Within r²SCAN, Sc4Rh2PtGa (R-3m) is found to have a C11 of 199 GPa, a C12 of 101 GPa, a C13 of 94.5 GPa, a C33 of 201 GPa, a C44 of 47.3 GPa and a C14 of -8.1 GPa. Within r²SCAN, cubic Laves phase YCo2 (Fd-3m) is found to have a Re(ε) at 633 nm of -0.08 and an ε2 at 633 nm of 24. Sr2AgAu (No. 11) was studied in r²SCAN, where its average volume per atom equals 30.4 Å^3/atom. AgZn14Al (No. 38) was studied in r²SCAN, where its C44 equals 69.1 GPa, its C55 equals 32.7 GPa and its C66 equals 34.4 GPa.